{"compound": "ordered Mg₀.₅Cd₀.₅Se", "space_group": "#115", "method": "PBEsol-1/2", "PBEsol-1/2 lowest direct band gap minus fundamental band gap [eV]": 0.00}